Simulation summary

BeSnGeO4 (space group Cm, #8) by DFT-r2SCAN → mean atomic volume 13.1 Å³ per atom
LiZr5Ga3 (space group P63/mcm) by DFT-r2SCAN → mean atomic volume 19.4 Å³ per atom